Computed values

We ran r2SCAN+rVV10 on Sn₃BiSe₄Br in Cm and found that its lowest optical phonon frequency is 39 1/cm and its frequency of the highest optical mode at the Γ point (LO–TO splitting included) is 169 1/cm.

When Pd₂ReTa₂ in I4/mmm is calculated with r²SCAN, the net magnetization is 0.00 μB per atom.

When WZnN₂ in R3m is calculated with r2SCAN+rVV10, averaged at 300 K, the avg. m_h* is 0.52 m₀.

We ran r2SCAN+rVV10 on AlBiS₃ in Ama2 and found that its theoretical direct band gap is 2.50 eV.

We ran GGA-PBEsol on Sr₂N (strontium subnitride) in P3̄m1 and found that its theoretical energy band gap is 0.00 eV.

When BiPO4 in C2 is calculated with GGA-PBEsol, the D_calc is 6.38 g/cc. Experimentally, BiPO4 (P21/m) has a density of 6.323 g/cm³.

We ran r2SCAN+D4 on Li₃Ge₄Br₁₁ in P1̄ and found that its net magnetization is 0.00 μB per atom.

When NiZrSiH in P6̄m2 is calculated with GGA-PBEsol, the volume per atom is 11.6 Å³/atom.

When Mo₃Sc₂Si₃ in I4/m is calculated with r2SCAN+rVV10, from the Fermi surface, the mean plasma frequency is 2.24 eV.

When SnBeF₄ in C2 is calculated with DD-RSH-CAM with spin-orbit coupling, the theoretical energy band gap is 7.68 eV.

We ran r2SCAN, from the optical spectrum on Sn₄BaCs in F4̄3m and found that its plasma frequency of the conduction electrons is 5.82 eV.

When GaHfS4Cl in Pmmn is calculated with r2SCAN+rVV10, the D_calc is 4.59 g/cc, the signed distance to the hull of all other phases (positive above) is 83 meV atom⁻¹ and the cohesive energy is 4.53 eV per atom.

We ran rev-vdW-DF2 on Hf₄SbTe₃ in P6̄m2 and found that its D_calc is 10.81 g/cc and its density of states at the Fermi level is 0.425 per eV per atom.

When Cs2AgGeBr4Cl2 in P-3m1 is calculated with r2SCAN+rVV10, the ΔH_f is -1.30 eV per atom.

We ran HSE on Pb₂BO₆I in P3 and found that its theoretical direct band gap is 4.19 eV.

When AgSr₂PBr₂ in P6₃/mmc is calculated with r²SCAN, the volume per atom is 30.7 Å³/atom.